| Compound | Method | Remark | Electronic energy of reaction [eV] | Gibbs reaction energy at 200 °C, all gases at 1 bar each [eV] | Gibbs reaction energy at 300 °C, all gases at 1 bar each [eV] | Gibbs reaction energy at 400 °C, all gases at 1 bar each [eV] |
|---|---|---|---|---|---|---|
| the reaction Ti(C6H6)2(g) + 2 SiHCl3(g) → TiSi(s) + 2 C6H6(g) + SiCl4(g) + 2 HCl(g) | r2SCAN+rVV10//rev-vdW-DF2 | this method missed its lab check, putting depositions too far uphill | 0.14 | -1.01 | -1.25 | -1.49 |